{"formula": "amorphous InGaZnO4", "case": "O atom (bonded to 3 In and 1 Ga; 3.23 Å from the defect) at an O vacancy holding one H (charge -1; as H on metal; the missing O was bonded to 1 In, 1 Ga and 1 Zn; nearest metals In at 1.9 Å, Ga at 2.1 Å, Zn at 2.1 Å, Ga at 2.8 Å and Ga at 3.2 Å)", "xc": "LAK on r²SCAN geometries", "remark": "such values missed their lab check; a learned potential made the glass; it may ionize in a larger cell; metals trap two of the electrons, and in HSE06 such forms are almost never as stable as charge +1", "quadrupole coupling C_Q of ¹⁷O [MHz]": 2.20}
{"formula": "a-In–Ga–Zn–O with cation ratio In:Ga:Zn = 3:1:1", "case": "O atom (bonded to 4 In at 2.10 to 2.28 Å), no defects, quench #2", "xc": "r²SCAN with semicore states", "remark": "such values missed their lab check; a learned potential made the glass", "quadrupole coupling C_Q of ¹⁷O [MHz]": 2.76}